formula, symmetry, case, method, remark, static εr
ordered Mg0.5Cd0.5SiSb2, I-4, -, GGA-PBEsol, doubtful, 16.7
GaNbO6Sr2, Fm-3m, -, r2SCAN meta-GGA, -, 34.4
Rb2ZnCl4, I4/mmm, -, GGA-PBEsol, -, 12.0
CuLiSc2Se4, I-42m, sheared by +1.8% between the [100] and [001] axes, GGA-PBEsol, -, 9.7